Calculated properties

AlB2-type HfB2 (P6/mmm) | DFT-r2SCAN | lattice constant a 3.134 Å | lattice constant c 3.478 Å [experiment: a = 3.142, c = 3.475 Å (C32, B-rich)]